DFT results

Bi3SbO7 [P-1] / r2SCAN, an upper bound / potential well depth ΔE of the polar state 0.0 meV/atom / polarization switching barrier 0.0 meV/atom